Cu₂SiO₃ (space group Cmc2₁, #36) by an NMR calculation (GIPAW in r²SCAN-L, calibrated on measured shifts) -> average isotropic NMR chemical shift of silicon-29 -99 ppm